{"formula": "RuNi₃Pt₂", "sg": "Amm2", "xc": "PBEsol", "net magnetic moment μ [Bohr magnetons per atom]": 0.40}
{"formula": "NiTa₂F₁₂", "sg": "P1̄", "xc": "LDA+U", "net magnetic moment μ [Bohr magnetons per atom]": 0.13}
{"formula": "Ti₂Cu₃Si(101̄0) slab", "sg": "P6₃/mmc", "case": "8.4 Å film", "xc": "r2SCAN", "net magnetic moment μ [Bohr magnetons per atom]": 0.47}
{"formula": "CoAg", "sg": "P3m1", "case": "(11-20) surface, 5.4 Å film", "xc": "HSE12", "remark": "doubtful: the cells may be in different spin or electronic states, so their differences needn't come from the stated change", "net magnetic moment μ [Bohr magnetons per atom]": 1.02}
{"formula": "CoPtNi₃", "sg": "I4mm", "xc": "HISS", "net magnetic moment μ [Bohr magnetons per atom]": 0.98}
{"formula": "NiRhF₆(101̄0) slab", "sg": "R3̄", "case": "5.7 Å film", "xc": "r2SCAN", "net magnetic moment μ [Bohr magnetons per atom]": 0.38}
{"formula": "Sr2YCu3O6", "case": "(101) film, about 11 Å thick (on the ordered crystal's own axes), with Au for the outermost Cu", "xc": "PBEsol", "net magnetic moment μ [Bohr magnetons per atom]": 0.00}
{"formula": "K2CuO2", "sg": "I4/mmm", "case": "(100) surface, 7.7 Å film", "xc": "PBEsol", "net magnetic moment μ [Bohr magnetons per atom]": 0.20}
{"formula": "Co₃Ni₅", "sg": "Cmmm", "xc": "r2SCAN", "net magnetic moment μ [Bohr magnetons per atom]": 1.16}
{"formula": "DyWB₄", "sg": "Pbam", "xc": "PBEsol", "net magnetic moment μ [Bohr magnetons per atom]": 0.82}
{"formula": "MnNi₃Ga₂(101̄0) slab", "sg": "P3̄m1", "case": "3.5 Å film", "xc": "PBEsol+SOC", "net magnetic moment μ [Bohr magnetons per atom]": 0.73}
{"formula": "Ta₃Nb₂Fe(010) slab", "sg": "Cmmm", "case": "13.5 Å film", "xc": "r2SCAN", "remark": "doubtful", "net magnetic moment μ [Bohr magnetons per atom]": 0.15}
{"formula": "Ni₆Co₅Pt", "sg": "Pm", "xc": "HSE06", "net magnetic moment μ [Bohr magnetons per atom]": 1.29}
{"formula": "SmCuPb", "sg": "Cmc2₁", "xc": "r2SCAN", "net magnetic moment μ [Bohr magnetons per atom]": 1.85}
{"formula": "Hf₈Co₄Cu₃Rh", "sg": "I4/mmm", "xc": "PBEsol", "net magnetic moment μ [Bohr magnetons per atom]": 0.05}
{"formula": "In₂CrAlO₆", "sg": "R3", "xc": "r2SCAN", "net magnetic moment μ [Bohr magnetons per atom]": 0.30}
{"formula": "MnCuGa(112̄0) slab", "sg": "P6̄m2", "case": "6.1 Å film", "xc": "r2SCAN", "net magnetic moment μ [Bohr magnetons per atom]": 1.28}
{"formula": "MnAu₈Cu₂", "case": "slab cut parallel to the (110) plane, about 8 Å thick (on the ordered crystal's own axes)", "xc": "r2SCAN", "net magnetic moment μ [Bohr magnetons per atom]": 0.41}
{"formula": "Ti₂VSe₆", "sg": "C2/m", "xc": "optB88-vdW", "net magnetic moment μ [Bohr magnetons per atom]": 0.14}
{"formula": "BaMnPtO₆", "sg": "P312", "xc": "r2SCAN", "net magnetic moment μ [Bohr magnetons per atom]": 0.11}
{"formula": "Ti₂MnSe₃S₃", "sg": "Cm", "xc": "rVV10", "net magnetic moment μ [Bohr magnetons per atom]": 0.32}
{"formula": "cobalt pyrovanadate(010) slab", "sg": "C2/m", "case": "8.5 Å film", "xc": "r2SCAN+rVV10", "net magnetic moment μ [Bohr magnetons per atom]": 0.55}
{"formula": "Pt₂CoNi₄Al₇", "sg": "Pm", "xc": "r2SCAN", "net magnetic moment μ [Bohr magnetons per atom]": 0.08}
{"formula": "Co₃Ni₂O₈(100) slab", "sg": "C2/m", "case": "4.4 Å film", "xc": "r2SCAN", "net magnetic moment μ [Bohr magnetons per atom]": 0.54}